ZB GaAs, substitutional zinc on the gallium site adjacent to antisite gallium on the arsenic sublattice, lowest formation energy configuration for each q / HSE06 / lowest eigenvalue of the elastic dipole tensor in charge state 0 (positive for lattice expansion) -0.5 eV / intermediate eigenvalue of the elastic dipole tensor in charge state 0 (positive for lattice expansion) 3.6 eV / largest principal value of the elastic dipole tensor in charge state 0 (positive for lattice expansion) 8.6 eV
zinc-blende Si0.5Ge0.5, silicon vacancy adjacent to substitutional antimony on the silicon site, chemically ordered alloy, total spin moment of 2 μ_B in the -1 charge state and 1 μ_B in the -2 charge state / DD-r2SCAN (remark: the same atoms are lower as another defect; the spin is unsure; it has rearranged away from the named sites; such values missed their lab check) / lattice relaxation energy in charge state -2, starting from the relaxed structure of charge state -1 0.54 eV